Compound  Symmetry  Case  Functional  Result
CuRu3  P4/mmm  on the lattice of CuAl3  GGA-PBEsol  in-plane ρ0 × λ (⊥ c) 4.332 10⁻¹⁶ Ω m²; ρλ along the c-axis 9.818 10⁻¹⁶ Ω m²
orthorhombic LiC  Immm, #71  +0.8% biaxial strain in the (001) plane  GGA-PBEsol  arithmetic mean of the Voigt and Reuss shear moduli 29.27 GPa; polycrystalline Young's modulus (Hill) 71.22 GPa; elastic strain energy 0.488 meV atom⁻¹; average in-plane normal stress (+ tensile, − compressive) 0.996 GPa; polycrystalline Poisson's ratio ν (Hill average) 0.217